Task: estimate the r2SCAN result for W4HfCN4 (space group No. 160).
Answer: near-Fermi-level density of states (DOS, window half-width ≈ 0.2 eV) 0.444 states/eV per atom

Q: What does rSCAN give for NbAg (space group No. 51)?
A: The near-Fermi-level density of states (DOS, window half-width ≈ 0.2 eV) is 0.601 states/eV per atom and the Fermi-surface average of v_F is 4.643 10⁵ m/s.

Q: What does PBE give for hcp Au (space group P63/mmc)?
A: The near-Fermi-level density of states (DOS, window half-width ≈ 0.2 eV) is 0.305 states/eV per atom, the Fermi-surface average of v_F is 12.97 10⁵ m/s, the isotropic shear modulus μ (Hill approximation) is 24.03 GPa, the Young's modulus (Voigt–Reuss–Hill average) is 68.13 GPa, the structural energy difference ΔE relative to the fcc phase is 2.80 meV per atom and the Poisson's ratio (Hill) is 0.417.
In the lab, Au (Fm-3m) shows a shear modulus of 27 GPa (polycrystal, pure, annealed) and a Young's modulus of 79 GPa (annealed). In the lab, Au (fcc, Fm-3m) shows a Poisson's ratio of 0.44.

Q: What does PBEsol give for a two-dimensional crystal of MoTaS2Te2?
A: The near-Fermi-level density of states (DOS, window half-width ≈ 0.2 eV) is 0.635 states/eV per atom.